First-principles data

r²SCAN run on boron arsenide (F-43m), sheared along [11-2] on the (111) plane with hydrostatic pressure held at 4 GPa, remaining stresses relaxed, stress and strain referenced to the hydrostatically compressed crystal finished: enthalpy change on shearing to 42% strain at constant pressure = 543.3 meV atom⁻¹, enthalpy change on shearing to 45.5% strain at constant pressure = 605.7 meV atom⁻¹, enthalpy change on shearing to 49% strain at constant pressure = 667.8 meV atom⁻¹, enthalpy change on shearing to 52.5% strain at constant pressure = 729.0 meV atom⁻¹, enthalpy change on shearing to 56% strain at constant pressure = 788.9 meV atom⁻¹